{"formula": "Ge1 Mn1 O4 (110)", "sg": "P2/c, No. 13", "xc": "DFT-r2SCAN", "surface energy [J/m²]": 1.22}